Simulation summary

At the CCSD(T)//ωB97X-D3(BJ) level, the gas-phase dissociation ZnMe2(NHMe2) → ZnMe2 + HNMe2 (remark: not checked against measurements) shows a bond dissociation energy at 0 K of 0.49 eV. According to ωB97M-V/SMD//B3LYP-D4, H₃PO₄ + SiF₃(OHf(OH)₃) → SiF₃(OP(O)(OH)₂) + Hf(OH)₄ (aqueous phase) (undissociated solutes at 1 mol L⁻¹ in pure water, no explicit solvent molecules) (remark: checked against only a few measurements) has a Gibbs energy of reaction at 25 °C of 53.0 kJ/mol and an electronic energy of reaction of 58.5 kJ/mol. At the PBEsol ΔSCF on r²SCAN+rVV10 geometries level, a surface Mo atom (bonded to 10 Mo, and to O of the adsorbate; level with the adsorbate-free surface's top heavy atom) beside intact adsorbed 2,2,6,6-tetramethyl-3,5-heptanedione (enol) on clean Mo(110) (surface coverage 0.65 nm⁻²) (remark: its lab check passed, but had no case like this) shows a core-level Mo 3d5/2 binding energy (from the Fermi level, calibrated to one measured line) of 227.77 eV and a core-level Mo 3d5/2 binding-energy shift (relative to the substrate's own line) of -0.12 eV. At the r²SCAN+rVV10 level, Mn on free-standing pristine 1L 1H-WSe₂ under +4% biaxial strain (tensile) (remark: not checked against measurements; a trap on the path costs more to leave; assumes that the spin changes freely) shows a barrier to pass through the sheet from where it lands of 0.79 eV.